First-principles data

NbTaBa$_{2}$O$_{6}$ in #225 was studied in r2SCAN+rVV10, from the Fermi surface, where its average unscreened plasma frequency equals 4.76 eV. ZnAs2 in Pna21 was studied in r2SCANh, where its theoretical E$_{gap}$ equals 1.75 eV. In experiments on ZnAs2 (P21/c), the band gap is 0.9 eV (298 K). Cs2CdSnTe4 in I-42m was studied in HSE06, where its theoretical E$_{gap}$ equals 1.60 eV. Within r²SCAN, Ti$_{5}$InN$_{4}$ in #164 is found to have a formation energy of -1.61 eV per atom. Co2Be9Si in P-4m2 was studied in r²SCAN, where its magnetic moment per atom equals 0.00 μB/atom. The (123) surface of Cd$_{2}$MgRbCsTe$_{4}$ in #55 was studied in r2SCAN+rVV10, where its surface energy per unit area equals 0.32 J m⁻². Within r2SCAN+rVV10, AgNbMo2Te6 in P63/mcm is found to have a density ρ of 7.47 g/cc, an E$_{compound}$ − E$_{competing}$ phases of 66 meV atom⁻¹ and a cohesive energy of the solid of 3.98 eV per atom. Within r2SCAN+U+rVV10, without spin-orbit coupling, over all directions, Ni$_{2}$SiO$_{6}$ in #162 is found to have a conduction-band effective mass of 0.59 m₀. Within r²SCAN, Ta$_{2}$PaB$_{3}$O$_{12}$ in #15 is found to have an average sound velocity v$_{m}$ of 4.47 km/s, a maximum speed of sound in any direction of 8.61 km/s, a min. single-crystal sound speed (all directions) of 2.82 km/s, an acoustic impedance Z (polycrystal) of 59.2 MRayl and a κ$_{min}$ (Cahill, 300 K) of 1.47 W/(m K). Be$_{2}$CaAs$_{2}$ in #164 was studied in r²SCAN, where its theoretical minimum direct band gap equals 1.74 eV. Within r2SCAN+rVV10, ZnTe (zinc telluride) in #181 is found to have a density ρ of 6.29 g/cc, an E$_{compound}$ − E$_{competing}$ phases of 141 meV atom⁻¹ and a cohesive energy of the solid of 2.49 eV per atom. As measured, ZnTe (F-43m) has a cohesive energy of 2.31 eV per atom (Born-Haber cycle). As measured, ZnTe (cubic, F-43m) has a density of 5.72 g/cm³ (298 K). ordered Hf$_{0.5}$Zr$_{0.5}$O$_{2}$ in #2 was studied in r²SCAN, where its BTE-calculated LTC along the a axis at 300 K using r2SCAN equals 9.90 W/(m K), its lattice thermal conductivity along the b axis at 300 K (BTE, r2SCAN) equals 10.74 W/(m K), its r2SCAN BTE lattice thermal conductivity along c at 300 K equals 8.89 W/(m K), its mean free path above which phonons carry half of the heat at 300 K (Boltzmann transport, r²SCAN) equals 36.0 nm, its isotopically pure average lattice thermal conductivity at 300 K (r2SCAN, BTE) equals 10.02 W/(m K) and its four-phonon scattering rate of heat-carrying phonons normalized to their total rate at 300 K (Boltzmann equation, r2SCAN functional) equals 3.0 %. Ga$_{2}$YLuBa$_{4}$O$_{10}$ in #2 (temperature: 300) was studied in HSE06, where its phonon thermal conductivity along c at 300 K from Boltzmann transport calculations with the HSE06 hybrid functional equals 1.56 W/(m K). Within r²SCAN, NaZn2InTe4 in Pmn21 is found to have a magnetic moment per atom of 0.00 μB/atom. Within r²SCAN, KCs$_{4}$GeAs$_{3}$ in #62 (temperature: 300) is found to have a r2SCAN BTE lattice thermal conductivity along c at 300 K of 0.20 W/(m K). Within HSE06, ZnGeF$_{6}$ (zinc fluorogermanate) in #148 is found to have a theoretical minimum direct band gap of 7.27 eV and a theoretical band gap in the presence of spin-orbit coupling of 7.22 eV.